When NiRuLaP<sub>2</sub> in I-4m2, #119 is calculated with MACE-MPA-0 (machine-learned potential), the elastic stiffness coefficient c<sub>44</sub> is 33.19 GPa, the ν<sub>H</sub> is 0.326, the longitudinal sound speed in the polycrystalline material is 4.793 km s⁻¹, the polycrystalline transverse sound velocity is 2.433 km s⁻¹ and the θ<sub>D</sub>^el is 315.3 K.
We ran DFT-r2SCAN on Pt3Ni2Cu in P4/mmm (remark: doubtful) and found that its elastic stiffness coefficient c<sub>44</sub> is 119.7 GPa, its ν<sub>H</sub> is 0.325, its longitudinal sound speed in the polycrystalline material is 4.638 km s⁻¹, its polycrystalline transverse sound velocity is 2.361 km s⁻¹ and its θ<sub>D</sub>^el is 332.9 K.